a symmetry test for polarity (on r2SCAN's structure) predicts that orthorhombic dicesium molybdate has an ideal switching field of 0 MV/cm.